| Formula | Case | Functional | Remark | Result |
|---|---|---|---|---|
| a free-standing (010) film of 6 cation layers cut from polar orthorhombic (Pca21) Hf0.5Zr0.5O2 | polar axis c, Hf and Zr in alternate planes, with 2 H2O taken up on each face per 27 Å² cell | HSE06 on r2SCAN+rVV10 geometries | not checked against measurements; sensitive to the arrangement of H; the k-mesh can miss a band edge | electron affinity (EA) based on the bulk conduction band edge, averaged over the top and bottom surfaces 2.30 eV |
| polar o-phase (Pca21) HfO2 (001) film with 6 layers of metal ions and vacuum on both sides | polar axis c, 1×2 cell, with 3 × (F⁻ added on the positive face and O replaced by F on the negative face) per 52 Å² cell | r2SCAN+rVV10 | not checked against measurements; it may have no barrier to the lower form; only metastable; the k-mesh can miss a band edge | electron affinity χ of the negatively poled surface, referenced to the bulk conduction band minimum 2.88 eV |